First-principles data

1. pseudomorphic Ti on Pd(110): rev-vdW-DF2 (remark: the same calculation in r2SCAN+rVV10 missed its lab check on wetting; a stack has a lower form in a 2×2 cell) ΔE per atom for adding monolayer 2 from unstrained bulk metal 0.33 eV, ΔE per atom for adding monolayer 3 from unstrained bulk metal -0.23 eV
2. pseudomorphic Cu film on Au(110): rev-vdW-DF2 (remark: the same calculation in r2SCAN+rVV10 missed its lab check on wetting; two layers have merged into one denser, buckled layer; a form with a torn or sheared substrate is lower) ΔE per atom for adding monolayer 2 from unstrained bulk metal 0.42 eV
3. pseudomorphic Fe film on Ag(110): rev-vdW-DF2 (remark: the same calculation in r2SCAN+rVV10 missed its lab check on wetting; two layers have merged into one denser, buckled layer) ΔE per atom for adding monolayer 2 from unstrained bulk metal 0.52 eV, ΔE per atom for adding monolayer 3 from unstrained bulk metal -0.16 eV
4. pseudomorphically strained Pb thin film on an adsorbate-free ZrN(100) substrate: GGA-PBEsol (remark: the same calculation in r2SCAN+rVV10 missed its lab check on wetting; a layer relaxed to another structure in this method) ΔE per atom for adding monolayer 2 from unstrained bulk metal 0.05 eV